DFT results

Q: What does r2SCAN give for an In atom (bonded to 4 O and 1 H; to 5 O without the defect; 1.89 Å from the defect) at an O vacancy holding one H (charge +1; as H on metal; the missing O was bonded to 2 In, 1 Ga and 1 Zn; nearest metals In at 2.0 Å, Zn at 2.1 Å, Ga at 2.2 Å, In at 2.8 Å and Zn at 3.2 Å) in a-InGaZnO4 (remark: not checked against measurements; a learned potential made the glass; without the cell's charged background, about 0.2 eV higher per unit of positive charge; with the core hole its sign may differ)?
A: The initial-state In 1s core-level binding energy shift relative to the In average in the defect-free film is 0.14 eV and the initial-state ΔBE(In 1s) vs. the same atom without the defect is 0.54 eV.